Ta3Ge4Si2 (C222) was studied in SevenNet-l3i5 (machine-learned potential), where its volume equals 15.9 Å³ per atom.
CrCdSTe (P3m1) was studied in MACE-MPA-0 (machine-learned potential), where its volume equals 22.3 Å³ per atom.
BaNi2As2 (C2/m) was studied in MACE-MPA-0 (machine-learned potential), where its volume equals 20.4 Å³ per atom.
Within DFT-PBE, ordered Ga0.5Al0.375In0.125N (R-3m) is found to have a volume of 9.7 Å³ per atom.